Calculated properties

Calculations on the band of the symmetric C-H stretch of CH3 bonded to N (4 modes per cell) at the reacting site after the step Si-H* + HfCp(NMe2)3 → Si-Hf(C5H5)(NMe2)2* + HNMe2 on Si(100)-(2×1), with one H on each dimer atom (1.2 nm² cell) with r2SCAN+rVV10 (remark: the product may have lower forms) yield a harmonic wavenumber (intensity-weighted mean) of 2936 cm-1, an anharmonic wavenumber (Morse estimate) of 2801 cm-1 and a harmonic wavenumber with D in place of H of 2109 cm-1.
With r2SCAN+rVV10//rev-vdW-DF2, we obtain for the surface reaction C2(ad) → 2 C(ad) on the (Ni,Si)-terminated NiSi(111) slab (remark: not checked against measurements; the surface itself rearranges) a reaction energy (each species adsorbed separately) of 0.06 eV.
With scalar-relativistic r2SCAN, we obtain for an isolated system of one neutral helium atom and one neutral magnesium atom (positive sign corresponds to δ+ on Mg, lowest electronic state obtained) a dipole moment (0.05 Å apart) of 0.00 D, a dipole moment (0.07 Å apart) of 0.07 D, a dipole moment (0.1 Å apart) of 0.15 D, a dipole moment (0.125 Å apart) of 0.10 D, a dipole moment (0.15 Å apart) of -0.01 D and a dipole moment (0.2 Å apart) of -0.21 D.
Calculations on a Zn atom (bonded to 4 O at 1.95 to 2.10 Å) in InGaZnO₄ (amorphous) (quenched structure 2, no defects) with r2SCAN (remark: such values missed their lab check; a learned potential made the glass) yield a quadrupole coupling C_Q of ⁶⁷Zn of 20.0 MHz and a field-gradient asymmetry η of 0.48.
With PBEsol on r2SCAN geometries, we obtain for Si_C at the (110) APB in carborundum (No. 216) (laterally displaced from the ideal structure, net charge 0 e (e > 0)) (remark: not checked against measurements; the reference site may not be converged) a segregation energy (on the site nearest the fault plane, negative if bound) of -2.387 eV.
With r2SCAN, we obtain for orthorhombic ScRuSi (r²SCAN meta-GGA geometry, axes labelled c, a, b from longest to shortest) a ballistic conductance per area (across the (111) plane) of 0.607 ×10¹⁵ S/m².
Calculations on the conversion of adsorbed CH₃CC and adsorbed oxygen into adsorbed CH₂CC and adsorbed OH on W(110) with r2SCAN+rVV10//rev-vdW-DF2 (remark: not checked against measurements) yield a reaction energy (each species adsorbed separately) of 1.46 eV.
With rev-vdW-DF2, we obtain for Ir(111) with adsorbed CH₃CH₂CHC a shortest bond from adsorbate C to surface Ir of 2.00 Å and a longest C-C bond length within the adsorbate of 1.52 Å.
Calculations on SiH₄ on clean monoclinic ZrO₂(1̄11) (adsorbed without dissociation, 0.75/nm²) with r2SCAN+rVV10 (remark: at best metastable, as a reacted form is lower in r2SCAN+rVV10) yield a shortest bond from adsorbate H to surface Zr of 2.06 Å, a shortest bond from adsorbate Si to surface O of 1.73 Å and a largest change in Si-H bond length on adsorption of 0.163 Å.
Calculations on the breakup of the free negative ion VOCl₃⁻ into VOCl₂ and Cl⁻ fragments with ωB97M-V//ωB97X-D3(BJ) (remark: not checked against measurements; unsure, as CCSD(T) disagrees) yield a dissociation energy at 0 K of 3.24 eV.
Calculations on the mean line of the regular Ti atoms inside the electrode in a stack of TiN(001)/a-Al₂O₃/TiN(001) (+5.2 O/nm²) with r2SCAN ΔSCF (remark: one small model of the interface; the stack has a lower, rebuilt form) yield a core-level Ti 2p3/2 binding energy (from the Fermi level, calibrated to one measured line) of 455.04 eV.
With DD-RSH-CAM, we obtain for Zr substituting for Ga in CuAu-ordered GaAlAs₂ (ordered phase of the alloy) (remark: less sure for a partly filled d or f shell; a charge may not be stable; this method missed its lab check) a transition level above valence band (0/-1) of 2.00 eV and a transition level below conduction band (0/-1) of 0.03 eV.
Calculations on the gas-phase dissociative electron attachment e⁻ + WFCl4 → WCl4⁻ + F with ωB97M-V//ωB97X-D3(BJ) (remark: not checked against measurements) yield a thermochemical threshold energy at 0 K of 1.94 eV.
With r2SCAN+rVV10, we obtain for the reaction B-O + H2 → B-H + H-O of one molecule with one B-O bond in borophosphosilicate glass with three B and two P to 14 Si (modelled as Si28B6P4O75) (at the bond with the lowest transition state found) (remark: barely checked against measurements; the glass is a bond-switching model; probably about 0.2 eV too low, to judge by coupled cluster on molecules; the attacked bond doesn't fully break) an activation barrier (from the molecule's lowest state beside the bond) of 0.72 eV.
With rev-vdW-DF2, we obtain for the reaction Ru(dmbd)* + O* → Ru(CH3C(CH)C(CH2)CH3)* + OH* on Ru(0001) (dmbd: 2,3-dimethylbutadiene) (remark: this method puts whole depositions too far uphill) a reaction energy (each species adsorbed separately) of 0.51 eV.
With PBEsol, we obtain for Hf₀.₅Zr₀.₅O₂ in the polar orthorhombic Pca2_1 structure with La replacing 6.25% and Ge replacing 3.12% of the cations, charge-balanced by vacancies on 1.56% of the O sites (zero stress, one Zr₁₅Hf₁₄La₂GeO₆₃ special quasirandom structure (SQS)) a mean static permittivity (at fixed strain) of 25.5, a static permittivity along the long axis a (at fixed strain) of 21.5, a static permittivity along b (at fixed strain) of 27.8 and a static permittivity along the polar axis c (at fixed strain) of 27.1.
Calculations on one Ti atom on free-standing monolayer 1H-MoS2 with Nb in place of one Mo with HSE06+rVV10 on r2SCAN+rVV10 geometries (remark: the same calculation in r2SCAN+rVV10 missed its lab check) yield a binding energy (at its deepest site, against the free atom, positive if bound) of 4.08 eV, an energy relative to the free atom (at the transition state for passing through) of -0.89 eV, an energy relative to an adatom on the pristine sheet (at its deepest site) of -1.86 eV and an energy relative to an adatom on the pristine sheet (at the transition state for passing through) of 1.33 eV.
With harmonic transition-state theory on RPBE//rev-vdW-DF2, we obtain for the reaction Al(Me-amd)* → Al* + Me-amd* on Al-terminated θ-CuAl2(001) precovered with 8.2 N per nm² (1.46 nm² cell, Me-amd: N,N'-dimethylacetamidinate) (remark: the surface itself rearranges; the saddle has no imaginary mode on a rigid slab; the search may have missed a lower arrangement of the layer; may include a further rebuilding of the surface; the barrier may be too low, as DFT didn't follow the whole path; DFT didn't follow the whole path) a log10 of the forward rate constant in s⁻¹ (200 °C) of -9.2, a log10 of the forward rate constant in s⁻¹ (300 °C) of -5.8 and a log10 of the forward rate constant in s⁻¹ (400 °C) of -3.4.
Calculations on single Ga atom on freestanding pristine graphene (at its final position after adsorption) with r2SCAN+rVV10 (remark: the spin state depends on the k-mesh) yield a Hirshfeld moment of Ga of 0.00 μB and a net spin moment of 0 μB.
Calculations on C2/m β-Ga₂O₃ with 8.33% B-for-Ga substitution (3.2×10²¹ dopants per cm³) (neutral dopants periodically arranged on sites with 4-fold oxygen coordination, undoped lattice constants from r2SCAN, SOC omitted) with r2SCAN (remark: not checked against measurements) yield a dopant scattering potential for electrons (rms matrix element times cell volume, between states 0.87 Å⁻¹ apart and 1.74 eV from the band edge) of 57 eV Å³.
With HSE06 on r2SCAN+rVV10 geometries, we obtain for wurtzite AlN with Lu on 41.7% of the cation sites (stress-free, one quasi-random Al28Lu20N48 cell, uniform polarization reversal through the layered hexagonal structure) (remark: not checked against measurements) a switching barrier of 130.2 meV per formula unit.
Calculations on ZrO₂:Ge (12.5 cat%) in the monoclinic P21/c phase (zero stress, one Zr₂₈Ge₄O₆₄ special quasirandom structure (SQS)) with PBEsol (remark: not checked against measurements) yield a mean optical permittivity of 5.21.
With transition-state theory on r2SCAN+rVV10, we obtain for the reaction Si-O + NH3 → Si-NH2 + H-O of one molecule with one Si-O bond in amorphous phase of SiO₂ (single site chosen for a low-energy TS and product: bond length 1.65 Å, Si under attack bound to 4 O, departing O bound to 2 Si with a bond angle of 157°) (remark: not checked against measurements; a learned potential made the glass; no tunnelling or back reaction) a log10 of the prefactor in s⁻¹ (including the zero-point term, 25 °C) of 13.9, a log10 of the rate constant in s⁻¹ (once the molecule is beside the bond, 400 °C) of 9.4, a log10 of the rate per bond in s⁻¹ (in equilibrium with the gas at 1 bar, 400 °C) of 2.4, a log10 of the prefactor in s⁻¹ (including the zero-point term, 400 °C) of 13.4, a log10 of the rate constant in s⁻¹ (once the molecule is beside the bond, 900 °C) of 11.0 and a log10 of the rate per bond in s⁻¹ (in equilibrium with the gas at 1 bar, 900 °C) of 3.5.
Calculations on the gas-phase dissociative electron attachment e⁻ + HfF4(NHMe2) → HfF3(NHMe2)⁻ + F with PBE0-D3(BJ)//ωB97X-D3(BJ) (remark: not checked against measurements) yield a thermochemical threshold energy at 0 K of 6.42 eV.